tetragonal Pt2Al3 [I4/mmm, No. 139], constrained to the Ru2Al3 lattice by MS2 -> DOS within ~0.2 eV of EF 0.219 states/eV per atom
rhombohedral SrCdAsI [R-3m, No. 166], under biaxial strain of -2% in the (0001) plane by rVV10 (remark: without LO-TO splitting) -> top zone-centre optical mode 176 1/cm